{"compound": "SiO2(101) (α-cristobalite, 4.9 single silanols/nm²)", "system": "reaction O-Ta(NMe2)4* + H2 → O-TaH(NMe2)3* + HNMe2 (co-reactant's ligand exchange; following O-H* + Ta(NMe2)5 → O-Ta(NMe2)4* + HNMe2; the grafted Ta is bonded to one O of the surface), 1.63 nm² cell", "method": "HSE06-D3(BJ)//r2SCAN+rVV10", "remark": "not checked against measurements", "ΔE_ads of the pre-reaction complex (negative when bound) [eV]": -0.07, "reaction energy with reactants and products at infinite separation [eV]": 0.65, "E_rxn at the preferred site among those considered (non-interacting reactants to non-interacting products) [eV]": 0.40, "ΔE (separated reactants → adsorbed products, before desorption) [eV]": -0.25, "E_des of the gas-phase product [eV]": 0.90}
{"compound": "Ge(111), with one H on each top Ge atom", "system": "reaction Ge-H* + Si2Cl6 → Ge-Si(SiCl3)Cl2* + HCl (ligand exchange on a hydrogen-ended surface; SiCl3 = trichlorosilyl), 1.25 nm² cell", "method": "HSE06-D3(BJ)//r2SCAN+rVV10 with a ωB97M-V cluster correction", "remark": "not checked against measurements", "adsorption energy of the reactant before it reacts (negative values mean binding) [eV]": -0.53, "energy of the separated products relative to the separated reactants [eV]": 0.17, "reaction energy ΔE, separated reactants → adsorbed products (before desorption) [eV]": -0.04, "desorption energy of the gas-phase product [eV]": 0.21}
{"compound": "H-terminated Si(100)-(2×1) (one H per dimer atom)", "system": "etch step (*Si)2(*SiH)Si• + COF2(g) → (*Si)2(*SiH)SiF + COF(g) (the dangling bond taking F from COF2), 1.18 nm² cell", "method": "HSE06-D3(BJ)//r2SCAN+rVV10 with a ωB97M-V cluster correction", "remark": "not checked against measurements", "ΔE_ads prior to reaction (< 0 when bound) [eV]": -0.20, "ΔE_rxn with reactants and products at infinite separation [eV]": -0.53, "energy of the adsorbed products relative to the separated reactants [eV]": -0.74, "desorption energy E_des of the volatile product [eV]": 0.21}
{"compound": "β-Si3N4(0001) surface with 6.0 NH2/nm² and 6.0 NH/nm²", "system": "reaction N-WF3(NH2)2* + NH3 → N-WF2(NH2)3* + HF (co-reactant's ligand exchange; following N-H* + WF6 → N-WF5* + HF and then N-WF5* + NH3 → N-WF4(NH2)* + HF and then N-WF4(NH2)* + NH3 → N-WF3(NH2)2* + HF; the grafted W is bonded to one N of the surface; one surface proton has also moved), 1.50 nm² cell", "method": "HSE06-D3(BJ)//r2SCAN+rVV10 with a ωB97M-V cluster correction", "remark": "not checked against measurements; includes a rearrangement of the surface; other bonds change too", "ΔE_ads of the pre-reaction complex (negative when bound) [eV]": -0.47}